Calculations on BaSrTi2O6 [No. 123] (ε_biax = -0.8% in the (001) plane) with r2SCAN meta-GGA yield an E(ε) − E(0) of 2.056 meV atom⁻¹ and a mean biaxial stress (tension positive) of -3.081 GPa.

With rVV10, we obtain for C6H4ClNO [No. 4] (ε_biax = -1% in the (100) plane) an E(ε) − E(0) of 0.134 meV atom⁻¹ and a mean biaxial stress (tension positive) of -0.206 GPa.

Calculations on W2Ir3Co3 [No. 187] ((11-20)-plane biaxial strain: +1.5%, cell clamped out of plane) with PET-OMat-S (machine-learned potential) yield an E(ε) − E(0) of 12.76 meV atom⁻¹ and a mean biaxial stress (tension positive) of 9.852 GPa.

With MACE-MPA-0 (machine-learned potential), we obtain for Ir4AgCu [No. 38] (+1.2% uniaxial deformation along [010]) an E(ε) − E(0) of 1.121 meV atom⁻¹ and an applied uniaxial stress (σ > 0 for tension) of 1.954 GPa.

With r2SCAN+D3(BJ), we obtain for SnMo3S7Te [No. 156] (shear strain of +4.5% between the [1-100] and [0001] directions) an E(ε) − E(0) of 0.971 meV atom⁻¹ and a shear stress τ of 0.423 GPa.

Calculations on In6AlSb7 [R3m] (-1% uniaxial strain along [0001]) with PBEsol+D3 yield an E(ε) − E(0) of 0.735 meV atom⁻¹ and an applied uniaxial stress (σ > 0 for tension) of -0.702 GPa.

With PET-OMat-S+D3(BJ) (machine-learned potential), we obtain for KAuCdS2 [No. 13] (+1% uniaxial deformation along [100]) an E(ε) − E(0) of 0.184 meV atom⁻¹ and an applied uniaxial stress (σ > 0 for tension) of 0.235 GPa.

Calculations on Lu6Se5 [No. 12] ((001)-plane biaxial strain: +1.6%, cell clamped out of plane) with r2SCAN meta-GGA (remark: doubtful) yield an E(ε) − E(0) of 6.298 meV atom⁻¹.

Calculations on WPt4 [No. 87] ((110)-plane biaxial strain: +2.4%, cell clamped out of plane) with PET-OMAD-S (machine-learned potential) yield an E(ε) − E(0) of 31.05 meV atom⁻¹ and a mean biaxial stress (tension positive) of 13.22 GPa.

Calculations on ZnSnSCl2 [Cmcm] (+0.8% uniaxial strain along [001]) with r2SCAN+rVV10 yield an E(ε) − E(0) of 0.111 meV atom⁻¹ and an applied uniaxial stress (σ > 0 for tension) of 0.287 GPa.

With DFT (PBEsol), we obtain for In8AlGaAs10 [Cm] (-2% uniaxial strain along [010]) an E(ε) − E(0) of 2.405 meV atom⁻¹ and an applied uniaxial stress (σ > 0 for tension) of -1.468 GPa.

With SevenNet-0 (machine-learned potential), we obtain for orthorhombic PdGe ((001)-plane biaxial strain: -3.6%, cell clamped out of plane) an E(ε) − E(0) of 33.25 meV atom⁻¹ and a mean biaxial stress (tension positive) of -9.996 GPa.

With Stillinger-Weber (force field), we obtain for Cd3HgS4 [R3m] (+1% biaxial strain in the (11-20) plane) an E(ε) − E(0) of 1.989 meV atom⁻¹ and a mean biaxial stress (tension positive) of 1.256 GPa.

With vdW-DF2, we obtain for In3Ga5Sb5As3 [No. 25] (ε_biax = +0.5% in the (100) plane) an E(ε) − E(0) of 0.338 meV atom⁻¹ and a mean biaxial stress (tension positive) of 0.371 GPa.

Calculations on ordered PbS0.25Te0.75 [No. 123] (+2% uniaxial deformation along [001]) with PET-OMat-S (machine-learned potential) yield an E(ε) − E(0) of 3.494 meV atom⁻¹ and an applied uniaxial stress (σ > 0 for tension) of 1.586 GPa.

Calculations on Cr4Fe2AlGa [Pmmn] (-3% biaxial strain in the (010) plane) with PET-OMAD-S (machine-learned potential) yield an E(ε) − E(0) of 30.59 meV atom⁻¹ and a mean biaxial stress (tension positive) of -15.51 GPa.